DFT results

r²SCAN+rVV10 shifted to the HSE06 gap gives C36H34N4O4 (space group P-1) a n(0) of 1.88, a high-frequency dielectric constant of 3.53, a refractive index at 589 nm of 2.52, a birefringence in the long-wavelength limit of 0.518, a birefringence at 589 nm of 1.863 and a direct optical absorption onset E_onset at 1 μm⁻¹ of 2.12 eV.
r²SCAN+U+rVV10 shifted to the HSE06 gap gives K2LiCrBr6 (space group P-3m1) a n(0) of 1.87, a high-frequency dielectric constant of 3.49, a refractive index at 589 nm of 1.94, a birefringence in the long-wavelength limit of 0.010, a birefringence at 589 nm of 0.017 and an Abbe no. of 15.
r²SCAN+U shifted to the HSE06 gap gives MgMn2Fe2(PO4)4 (space group P1, No. 1) a n(0) of 2.03, a high-frequency dielectric constant of 4.13, a refractive index at 589 nm of 1.77, a birefringence in the long-wavelength limit of 0.327, a birefringence at 589 nm of 0.150 and a direct optical absorption onset E_onset at 1 μm⁻¹ of 0.94 eV.
r²SCAN shifted to the HSE06 gap gives ScGeTaO6 (space group P4_2nm, No. 102) a n(0) of 2.06, a high-frequency dielectric constant of 4.24, a refractive index at 589 nm of 2.10, a birefringence in the long-wavelength limit of 0.100, a birefringence at 589 nm of 0.104 and an Abbe no. of 35.